Simulation summary

## Cl/Si(001)-(2×1), reaction GeH2(g) + Cl* → GeH2Cl* (insertion in a surface bond) at a surface Si atom, 2.36 nm² cell
transition-state theory on ωB97M-V//r2SCAN+rVV10 with a CCSD(T) cluster correction results
remark: not checked against measurements
decadic logarithm of the rate per available site in 1/s, from the gas phase over the barrier, at 1 Torr and 400 °C: 2.3
decadic logarithm of the rate per available site in 1/s, from the gas phase over the barrier, at 1 Torr and 600 °C: 2.2
decadic logarithm of the rate per available site in 1/s, from the gas phase over the barrier, at 1 Torr and 800 °C: 2.1
decadic logarithm of the rate per available site in 1/s, from the gas phase over the barrier, at 1 Torr and 1000 °C: 2.1
log10 of the rate coefficient in s⁻¹ for crossing the barrier out of the adsorbed state at 400 °C: 11.3
log10 of the rate coefficient in s⁻¹ for crossing the barrier out of the adsorbed state at 600 °C: 11.6